First-principles data

optB88-vdW//r2SCAN+rVV10 predicts that bis(tert-butylimido)bis(dimethylamido)molybdenum adsorbed on a full inhibitor layer of ethanol (bound by EtOH → C2H5O* + ½ H2; 5.9 per nm²), less one molecule per cell, on clean (110) surface of molybdenum (1.54 nm² cell) (remark: not checked against measurements; the reference layer relaxed to a lower form) has a molecular adsorption energy (negative if bound) of -0.98 eV. LAK on r2SCAN geometries predicts that an O atom (bonded to 4 In; 3.43 Å from the defect) at interstitial H (charge -1; as H on metal; nearest metals In at 1.9 Å, In at 2.1 Å, In at 2.9 Å, In at 3.2 Å and In at 3.7 Å) in a-In–Ga–Zn–O with cation ratio In:Ga:Zn = 3:1:1 (remark: such values missed their lab check; a learned potential made the glass; usually not the lowest form at this charge; includes a lasting rearrangement of the glass) has a ¹⁷O quadrupolar coupling constant C_Q of -2.81 MHz. r2SCAN gives an O atom (bonded to 2 In and 1 Zn; to 3 In and 1 Zn without the defect; 2.98 Å from the defect) at interstitial H (charge +1; as a hydroxyl; nearest metals Ga at 2.5 Å, In at 2.6 Å, In at 2.6 Å, Zn at 2.8 Å and In at 2.9 Å) in a-In–Ga–Zn–O with cation ratio In:Ga:Zn = 2:1:1 (remark: such values missed their lab check; a learned potential made the glass; the sign means little, as η is near 1) a ¹⁷O quadrupolar coupling constant C_Q of -2.56 MHz and an asymmetry ηQ of the quadrupole coupling tensor of 0.99. HSE06-D3(BJ)//r2SCAN+rVV10 predicts that the reaction Zr* + pyridine(g) → Zr(py)* (py = pyridine) at a top Zr atom (originally bonded to 6 F) on ZrF₄ (β polymorph), (1̄11) surface (1.80 nm² cell) (remark: not checked against measurements; a state may be metastable) has a ligand-uptake reaction energy of -1.23 eV. r2SCAN predicts that an In atom (bonded to 6 O; 3.13 Å from the defect) at interstitial H (charge -1; as H on metal; nearest metals Zn at 1.6 Å, Zn at 1.9 Å, In at 2.9 Å, Zn at 3.0 Å and Zn at 3.0 Å) in In-Zn-O in the amorphous phase (In:Zn at. ratio 1:3) (remark: such values missed their lab check, which had only other elements; a learned potential made the glass; usually not the lowest form at this charge) has a ¹¹⁵In quadrupole coupling C_Q (eQV_zz/h) of 236 MHz and an asymmetry ηQ of the quadrupole coupling tensor of 0.27. transition-state theory with Eckart tunneling on PBE0-D3(BJ)//ωB97X-D3(BJ) predicts that the gas-phase proton-transfer reaction Ir(CH₂CHCH₂)(CO)₃ + HI → IrI(CO)₃ + CH₃CHCH₂ (remark: the same calculation in ωB97M-V missed its lab check on rates; part of the path wasn't followed, so the barrier may be higher) has a common logarithm of the high-pressure limiting rate coefficient in cm³ molecule⁻¹ s⁻¹ at 100 °C of -15.3, a common logarithm of the high-pressure limiting rate coefficient in cm³ molecule⁻¹ s⁻¹ at 200 °C of -14.9, a common logarithm of the high-pressure limiting rate coefficient in cm³ molecule⁻¹ s⁻¹ at 300 °C of -14.7 and a common logarithm of the high-pressure limiting rate coefficient in cm³ molecule⁻¹ s⁻¹ at 400 °C of -14.5. r2SCAN+rVV10 gives the reaction TiI4 → TiI3* + I* on clean (100)-oriented TiN surface (1.16 nm² cell) a QTAIM charge of the reacting I atom at the transition state of -0.62 e. a collision-limit estimate on ωB97M-V//PBE0-D3(BJ) gives the gas-phase reaction TaCl5 → TaCl4 + Cl (remark: not checked against measurements) a log10(k∞,max/s⁻¹) at 200 °C of -20.1, a log10(k∞,max/s⁻¹) at 300 °C of -13.5 and a log10(k∞,max/s⁻¹) at 400 °C of -9.0. ωB97M-V//r2SCAN+rVV10 gives the reaction RuCpEt(CO)2 → RuC9H10O2* (in which the surface's Si-N bond parts; RuCpEt(CO)2 = dicarbonyl(cyclopentadienyl)(ethyl)ruthenium) at a full inhibitor layer of acetylacetone (enol) (bound by Hacac + NH2* → C5H7O2* + NH3; 3.4 per nm²), less one molecule per cell, on amorphous Si₃N₄, surface groups: 4.3 NH₂/nm² + 4.3 NH/nm² (1.16 nm² cell) (remark: not checked against measurements; its edge-sharing tetrahedra may be unusually reactive; one patch of a glass that a learned potential made; the slab has a lower form) an ETS relative to the separated reactants of 1.32 eV, an energy barrier with respect to the adsorbed state of 2.25 eV, a shift of the transition-state energy by the inhibitor, inhibited less uninhibited surface, each at its best site of 0.88 eV and a reaction energy before product desorption, relative to the separated reactants of 0.64 eV. optB88-vdW//rev-vdW-DF2 predicts that the decomposition of H₂O* to OH* + H* over aluminum-terminated RuAl(100) with preadsorbed oxygen (20.5 atoms/nm²) (1.07 nm² cell) (remark: the same calculation in rev-vdW-DF2 missed its lab check on clean surfaces' barriers; the surface itself rearranges; the layer has a lower arrangement that the search missed; the barrier may be too high, as the path starts above the reactants' lowest state; the layer rearranges into a higher form than its reference, and a lower one may exist; may include a further rebuilding of the surface) has an activation energy from the adsorbed reactant of 2.06 eV. r2SCAN+rVV10 predicts that tetragonal (P42/nmc) ZrO₂ with uncompensated O vacancies on 1.56% of the O sites (clamped to the polar phase's (111) plane at 0% biaxial strain, in its own lowest orientation, Zr32O63 cell) has a mean Bader charge on Zr atoms of 2.66 e and a mean Bader charge on O atoms of -1.35 e. ωB97M-V//PBE0-D3(BJ) gives the gas-phase reaction AlH2(OiPr) → AlH3 + Me2CO (remark: not checked against measurements) a 298 K reaction enthalpy of 185.8 kJ/mol, a ΔGr at 298 K and 1 bar of 140 kJ/mol, a ΔGr at 500 K and 1 bar of 109 kJ/mol and a ΔGr at 700 K and 1 bar of 79 kJ/mol. scalar-relativistic r2SCAN gives an isolated system of one neutral nickel atom and one neutral iodine atom (lowest electronic state found, relative to the separate atoms) (remark: not checked against measurements) an interaction energy at a separation of 1.3 Å of 37.51 eV, an interaction energy at a separation of 1.4 Å of 22.90 eV, an interaction energy at a separation of 1.5 Å of 13.46 eV, an interaction energy at a separation of 1.6 Å of 7.312 eV, an interaction energy at a separation of 1.8 Å of 0.696 eV and an interaction energy at a separation of 2 Å of -1.981 eV. r2SCAN gives interstitial oxygen in amorphous gallium zinc oxide (Ga:Zn = 2:1) (charge -1, with O bonded to Ga at 1.88 Å, Ga at 1.96 Å, Zn at 2.08 Å) (remark: a learned potential made the glass; a lower form of another sort isn't counted; the holes would rather be in the valence band) a QTAIM charge of that O atom of -1.03 e. ωB97M-V//ωB97X-D3(BJ) gives gaseous Ta(NtBu)H2 (name: (tert-butylimido)dihydridotantalum) a Ta 5d character of the orbital vacated on vertical ionization of 73 %, a Ta 6s character of the orbital vacated on vertical ionization of 21 %, a contribution from outside the free atoms' occupied shells to the orbital emptied by vertical ionisation of 5 % and an rms radius of the hole orbital for vertical ionization of 1.4 Å. r2SCAN gives N on Se's site next to Ta on W's site in 2H-WSe2 in P63/mmc (2H polytype, at the measured lattice, charge -1, Cs symmetry, local vibrational mode: the 2nd highest of 4) a harm. freq. of 588 cm-1 and a harmonic LVM frequency (defect nitrogen as ¹⁵N instead of ¹⁴N) of 569 cm-1. HISS gives an O₂ molecule at an interstitial site in amorphous InGaZnO with an In:Ga:Zn ratio of 5:1:3 (mean over sites beside voids, Fermi level at the conduction band minimum, against O2 gas) (remark: a learned potential made the glass; not checked against measurements, and a related check on crystals missed; without dispersion) an E^f (q = 0) of 1.05 eV, an E^f (q = -1) of 0.06 eV and an E^f (q = -2) of -0.39 eV. PBE0-D3(BJ)//ωB97X-D3(BJ) predicts that the gas-phase ion-pair process e⁻ + Ba(OH)₂ → Ba(OH)⁺ + OH⁻ + e⁻ (remark: not checked against measurements) has a thermochemical threshold at 0 K of 7.27 eV. scalar-relativistic CCSD(T) gives an isolated system of one neutral osmium atom and one neutral gold atom (lowest electronic state found, relative to the separate atoms) (remark: not checked against measurements; lacks spin-orbit coupling, which matters here; less sure, as one determinant describes the pair poorly) an interaction energy at a separation of 2 Å of 1.573 eV. rev-vdW-DF2 gives CH adsorbed on Al/Sc-terminated Al3Sc(111) (remark: this method missed its lab check) an E_form using CH₄ gas and H₂ gas as references of 1.30 eV. RPBE on r2SCAN geometries gives palladium on an iridium site at an antiphase domain boundary lying on (110) in IrAl in Pm3̄m (with a shift of 1/2[1-11], after sliding sideways from the ideal structure) (remark: not checked against measurements) a ΔE_seg (site adjacent to the fault plane, nearest position, negative = segregation favored) of -0.656 eV. transition-state theory on ωB97M-V//r2SCAN+rVV10 gives the reaction Si-H* + Ru(tmm)(CO)3 → Si-Ru(CO)3(tmm·H)* (Ru(tmm)(CO)3 = tricarbonyl(trimethylenemethane)ruthenium) on alpha-cristobalite SiO₂(101) with 4.9 surface Si-H sites/nm² (1.63 nm² cell, gas at 10 Pa) (remark: r2SCAN+rVV10 missed its lab check on sticking probabilities; with estimated vibrations) a log10(r_net / s⁻¹) per site at 150 °C, competing reactions neglected of -26.9, a log10(r_net / s⁻¹) per site at 250 °C, competing reactions neglected of -21.6, a log10(r_net / s⁻¹) per site at 350 °C, competing reactions neglected of -18.0 and a log10(r_net / s⁻¹) per site at 450 °C, competing reactions neglected of -15.4. CCSD(T)//ωB97X-D3(BJ) gives dissociative electron attachment to gas-phase SiH₂FCl yielding Cl⁻ and SiH₂F (remark: not checked against measurements) a thermochemical threshold at 0 K of 1.37 eV. r2SCAN+rVV10 gives anatase-type TiO₂ containing 2 interstitial H and 2 Ti-site Al for every 8 formula units (lowest arrangement found, stress-free, space group P21, the ideal anatase cell's axes a ≤ b) (remark: not checked against measurements) a lattice parameter a of 3.719 Å, a cell length b of 3.719 Å, a unit-cell edge length c of 9.572 Å, a volume per f.u. of 33.10 Å3 and a maximum lattice angle deviation from 90° of 0.3 degrees.